DFT results

Q: What does transition-state theory with Eckart tunneling on r²SCAN-D4//ωB97X-D3(BJ) (ωB97X-V for some structures) give for the exchange of ligands between WOF₄(g) and SiH₃N(CH₃)₂(g) producing WO(N(CH₃)₂)F₃(g) and SiH₃F(g) (remark: not checked against measurements; overstated, as the saddle lies below the reactants)?
A: The base-10 logarithm of the limiting high-pressure rate constant k∞ in cm³ molecule⁻¹ s⁻¹ at 100 °C is -13.5, the base-10 logarithm of the limiting high-pressure rate constant k∞ in cm³ molecule⁻¹ s⁻¹ at 200 °C is -14.0, the base-10 logarithm of the limiting high-pressure rate constant k∞ in cm³ molecule⁻¹ s⁻¹ at 300 °C is -14.3 and the base-10 logarithm of the limiting high-pressure rate constant k∞ in cm³ molecule⁻¹ s⁻¹ at 400 °C is -14.5.